DFT results

Sc2CuGa (P4/mmm, No. 123)
functional: SG4
ΔH_f: -0.46 eV per atom

Sr2Ca4Te3Se3 (C2/m, No. 12)
functional: r²SCAN
ΔH_f: -2.12 eV per atom

BaLaCl5 (C2/c, No. 15)
functional: PBEsol
ΔH_f: -2.56 eV per atom

ordered Ba0.5Sr1.5MgP2 (Cm, No. 8)
functional: vdW-DF3-opt2
ΔH_f: -1.08 eV per atom

Ga5N2As3 (R3m, No. 160)
functional: r²SCAN+D3(BJ)
ΔH_f: -0.20 eV per atom

Co2RuSn (Fm-3m, No. 225)
functional: r²SCAN+rVV10
ΔH_f: 0.10 eV per atom

FeGe2 (Fmmm, No. 69)
functional: PBEsol
ΔH_f: -0.17 eV per atom

ScPt2In (P63/mmc, No. 194)
functional: PET-OMat-S (machine-learned potential)
ΔH_f: -0.88 eV per atom

LiYPdSi (F-43m, No. 216)
functional: HSE06
ΔH_f: -0.82 eV per atom

CGe12Si3 (P3m1, No. 156)
functional: rVV10
remark: doubtful: it includes the strain energy of another functional's geometry
ΔH_f: 0.20 eV per atom

PbMgSe2 (R3m, No. 160)
functional: MS-PBEl
remark: doubtful: it includes the strain energy of another functional's geometry
ΔH_f: -0.80 eV per atom

Y2In2AlN5 (R-3m, No. 166)
functional: WC
remark: doubtful: it includes the strain energy of another functional's geometry
ΔH_f: -1.08 eV per atom